DFT results

When ordered Ba₀.₅Ca₀.₅AgZn [C2/m] is calculated with r²SCAN, the DOS within ~0.4 eV of EF is 0.619 states/eV per atom.
When 1T-niobium(IV) selenide is calculated with vdW-DF-cx, the DOS within ~0.4 eV of EF is 0.565 states/eV per atom.
We ran HSEsol on ordered Hf₀.₂₅Zr₀.₇₅TiN [Pm] and found that its DOS within ~0.4 eV of EF is 0.363 states/eV per atom.
When HfNbCuSi₂ [C2/m] is calculated with LDA, the DOS within ~0.4 eV of EF is 0.293 states/eV per atom.
When Al4Co4Ni4CuAg3 [Immm] is calculated with r²SCAN, the DOS within ~0.4 eV of EF is 0.628 states/eV per atom, the spin polarisation of the electronic states near the Fermi level is -45.24 % and the largest on-site spin moment is 1.360 Bohr magnetons.
We ran PBEsol on neutral H in an interstitial position (Hᵢ) in La₂Pd₃Ga₄Sn [P4̄m2] (30-atom cell) and found that its DOS within ~0.4 eV of EF is 0.508 states/eV per atom.
We ran HSE03 on UFeSi [Pnma] and found that its DOS within ~0.4 eV of EF is 1.065 states/eV per atom.
When a W-for-vanadium substitution (W_V) (site 1 of 2) in VSb₂Se₄ [P1̄] (1 in 4) is calculated with HSE06, the DOS within ~0.4 eV of EF is 0.157 states/eV per atom, the spin polarisation of the electronic states near the Fermi level is 50.39 %, the total magnetization of the cell is 7 Bohr magnetons and the largest on-site spin moment is 2.677 Bohr magnetons.